DFT results

Formula & Space group & Case & Method & Remark & Surface energy σ [J/m^2] \\
\hline
PdSn4 & Ccce & (001) surface, 6.4 Å film & PET-OMAD-S (machine-learned potential) & - & 0.7 \\
monoclinic NiTi & - & (010)-oriented surface, thickness t = 9.9 Å & CHGNet 0.3.0 (machine-learned potential) & - & 1.3 \\
tetragonal MgH$_{2}$ & - & (100)-oriented surface, thickness t = 13.5 Å & PBE+D3 & doubtful: it includes the strain energy of another functional's geometry & 0.8 \\
Cd$_{2}$SSe & Pmn2$_{1}$ & (100)-oriented surface, thickness t = 6.2 Å & LDA & - & 0.5 \\
Ca$_{3}$In$_{2}$As$_{4}$ & Pnnm & (001)-oriented surface, thickness t = 8.7 Å & PBEsol & - & 0.8 \\
MoP4 & C2/c & (001) surface, 10.8 Å film & PBEsol & - & 1.2 \\
A-La$_{2}$O$_{3}$ & - & (0001)-oriented surface, thickness t = 6.0 Å & PET-OMAD-S (machine-learned potential) & - & 0.5 \\
AlCu & R-3m & (10-10) surface, 6.4 Å film & PBEsol & - & 1.1 \\